DFT results

LDA gives a sheet of In2TeSe [P3m1] (1 layer) an energy of cleavage of 0.17 J/m2.

PET-OMAD-S+D3(BJ) (machine-learned potential) gives an atomically thin sheet of GaS [R3m] (1 layer) an energy of cleavage of 0.45 J/m2.